[r²SCAN] Ba2Pt6BP (space group R-3m): DOS at the Fermi level = 0.37 per eV per atom
[r²SCAN] Zr3As2P (space group P-3m1): mean atomic volume = 19.7 Å^3/atom
[r2SCAN with spin–orbit coupling] IrS2Br (space group R-3m): spin-splitting energy ΔE (VB) = 0.00 meV, spin-splitting parameter α of the valence band = 0.00 eV Å, conduction band spin-splitting energy = 0.00 meV, conduction-band spin-splitting coefficient α = 0.00 eV Å
[r2SCAN+rVV10] LiTl3O2 (space group C2/m): average partial charge on lithium by Bader partitioning = 0.88 e, average partial charge on thallium by Bader partitioning = 0.56 e, average partial charge on oxygen by Bader partitioning = -1.29 e
[r²SCAN] Sr2AuZn4Ge3 (space group P-4m2): calculated band gap in the presence of spin-orbit coupling = 0.00 eV
[r2SCAN with spin–orbit coupling] beta-Li2Te2O5: r2SCAN band gap with spin-orbit coupling = 3.40 eV
[HSE06] CeGaSn2Cl8 (space group P-1): largest absolute integrated magnetization in any Ce atomic sphere = 0.98 μ_B
[r²SCAN] TlCr2V3S8 (space group Cm): average partial charge on thallium by Bader partitioning = 0.71 e, average partial charge on chromium by Bader partitioning = 1.38 e, average partial charge on vanadium by Bader partitioning = 1.51 e, average partial charge on sulfur by Bader partitioning = -1.00 e
[r2SCAN+rVV10] KPbSb (space group P63mc): mean atomic volume = 37.3 Å^3/atom
[r²SCAN] Y3Pd12Sb (space group P4/mmm): density of states at the Fermi level with spin-orbit coupling = 0.27 per eV per atom
[r2SCAN+rVV10 shifted to the HSE06 gap] Ba2TbInS5 (space group Cmc21): n(0) = 2.32, high-frequency dielectric constant = 5.38, RI at 589 nm = 2.44, long-wavelength birefringence = 0.042, birefringence Δn at 589 nm = 0.053, direct absorption onset at α = 1 μm⁻¹ = 2.81 eV
[r²SCAN] CsNa4Cu3F12 (space group Im-3) (remark: metallic, and in good metals electrons carry most of the heat): Pugh's ductility index (B/G) = 2.38, longitudinal elastic wave velocity (v_l) = 4.23 km/s, transverse speed of sound = 2.20 km/s, mean sound velocity v_m = 2.46 km/s, Debye temperature θ_D = 307 K, κ_min = 0.85 W/(m K)